{"compound": "PdPtFe₂Si₂", "space_group": "P4mm", "system": "zinc atom occupying an iron lattice site (Zn_{Fe}), 1 in every 8 substituted", "method": "r²SCAN", "DOS near EF (about ±0.4 eV) [states/eV per atom]": 0.485, "degree of spin polarisation around EF [%]": -46.42, "total spin magnetic moment of the cell [μB]": 12.73, "largest local magnetic moment (spin contribution) [μB]": 2.576}
{"compound": "Zr3ON", "space_group": "R3c", "method": "MS1", "DOS near EF (about ±0.4 eV) [states/eV per atom]": 0.421}
{"compound": "AlPtMo₃Nb₃", "space_group": "R3", "method": "r²SCAN", "DOS near EF (about ±0.4 eV) [states/eV per atom]": 1.016}
{"compound": "Y3Zr3TaN8", "space_group": "R-3m", "system": "neutral Ta interstitial, 60-atom cell", "method": "GGA-PBEsol", "DOS near EF (about ±0.4 eV) [states/eV per atom]": 0.205}
{"compound": "MoTa", "space_group": "P4/nmm", "system": "neutral molybdenum on the tantalum site (Mo_{Ta}) (next to 5 Mo and 9 Ta), 32-atom simulation cell", "method": "r²SCAN+rVV10", "DOS near EF (about ±0.4 eV) [states/eV per atom]": 0.641}
{"compound": "Fe3Co5", "space_group": "P3m1", "method": "GGA-PBEsol", "DOS near EF (about ±0.4 eV) [states/eV per atom]": 1.353, "degree of spin polarisation around EF [%]": -8.01, "largest local magnetic moment (spin contribution) [μB]": 2.092}
{"compound": "Al₄Ga₃CuBa₂", "space_group": "C222", "system": "thallium atom occupying a gallium lattice site (Tl_{Ga}) (5-fold site), 1 in every 9 substituted", "method": "HSE06", "DOS near EF (about ±0.4 eV) [states/eV per atom]": 0.293}
{"compound": "AlCu₂Ti", "space_group": "P6₃/mmc", "system": "manganese atom occupying a copper lattice site (Mn_{Cu}), 1 in every 16 substituted", "method": "HSE06", "remark": "doubtful: the average over energy may be far from the value at the Fermi level itself, and can even change the other way", "DOS near EF (about ±0.4 eV) [states/eV per atom]": 0.333}
{"compound": "Hf₂GeN", "space_group": "P6₃/mmc", "system": "carbon atom occupying a nitrogen lattice site (C_{N}), 1 in every 8 substituted", "method": "GGA-PBEsol", "DOS near EF (about ±0.4 eV) [states/eV per atom]": 0.354}
{"compound": "Al₄Ni₃Rh", "space_group": "P4/mmm", "system": "manganese atom occupying a nickel lattice site (Mn_{Ni}) (site 1 of 2), 1 in every 12 substituted", "method": "N12", "DOS near EF (about ±0.4 eV) [states/eV per atom]": 0.476}
{"compound": "GaY₃O", "space_group": "Cmcm", "system": "silicon atom occupying a gallium lattice site (Si_{Ga}), 1 in every 6 substituted", "method": "r²SCAN-L", "DOS near EF (about ±0.4 eV) [states/eV per atom]": 0.720}
{"compound": "Cu₂GeS₂Se", "space_group": "Imm2", "method": "HSE06", "DOS near EF (about ±0.4 eV) [states/eV per atom]": 0.009}
{"compound": "Sb₈Te₃", "space_group": "C2/m", "system": "iodine atom occupying a tellurium lattice site (I_{Te}) (6-fold site), 1 in every 9 substituted", "method": "optB86b-vdW", "DOS near EF (about ±0.4 eV) [states/eV per atom]": 0.333}
{"compound": "infinite-layer barium cuprate", "system": "neutral vacant oxygen site (Va_{O}), 32-atom simulation cell", "method": "GGA-PBEsol", "DOS near EF (about ±0.4 eV) [states/eV per atom]": 0.219}
{"compound": "SrRhAs", "space_group": "P63/mmc", "system": "Y substituting for Sr, 1 in 8", "method": "r²SCAN", "DOS near EF (about ±0.4 eV) [states/eV per atom]": 0.736}
{"compound": "Zn₃AgTi₁₂", "space_group": "P4/mmm", "system": "gold atom occupying a zinc lattice site (Au_{Zn}) (site 2 of 2), 1 in every 6 substituted", "method": "r²SCAN", "DOS near EF (about ±0.4 eV) [states/eV per atom]": 1.252}
{"compound": "Ga₆N₂PAs₃", "space_group": "P1", "method": "r²SCAN", "DOS near EF (about ±0.4 eV) [states/eV per atom]": 0.052}
{"compound": "Zr2NbCN2", "space_group": "P-3m1", "method": "HSEsol", "DOS near EF (about ±0.4 eV) [states/eV per atom]": 0.251}
{"compound": "NiAs-type SnIr", "system": "antimony atom occupying an iridium lattice site (Sb_{Ir}), 8.33% Sb doping", "method": "r²SCAN", "DOS near EF (about ±0.4 eV) [states/eV per atom]": 0.461}
{"compound": "IrAl₁₅Pd₁₆", "space_group": "R3", "method": "r²SCAN", "DOS near EF (about ±0.4 eV) [states/eV per atom]": 0.358}
{"compound": "Ge7Si2C3", "space_group": "Cm", "system": "neutral C vacancy (site 3 of 3), 36-atom cell", "method": "r²SCAN+SOC", "DOS near EF (about ±0.4 eV) [states/eV per atom]": 0.119}
{"compound": "PdRuZr₂", "space_group": "P4/mmm", "system": "neutral zirconium on the palladium site (Zr_{Pd}), 32-atom simulation cell", "method": "r²SCAN", "DOS near EF (about ±0.4 eV) [states/eV per atom]": 0.819}
{"compound": "Zn₃PtBa", "space_group": "I4mm", "system": "neutral vacant platinum site (Va_{Pt}), 25-atom simulation cell", "method": "r²SCAN", "DOS near EF (about ±0.4 eV) [states/eV per atom]": 0.504}
{"compound": "Ag8PdZnAl2", "space_group": "I4mm", "system": "far pair", "method": "HISS", "DOS near EF (about ±0.4 eV) [states/eV per atom]": 0.243}